PBEsol+D3 run on InGaO₃ (R32), R3-type order, 75% pairs of dissimilar atoms (remark: doubtful: it includes the strain energy of another functional's geometry) finished: energy relative to the R-3 order = 16.34 meV/atom
HSE06 run on ZnSiCl₆ (P3̄) (remark: doubtful: it includes the strain energy of another functional's geometry) finished: energy relative to the R-3 order = -31.93 meV/atom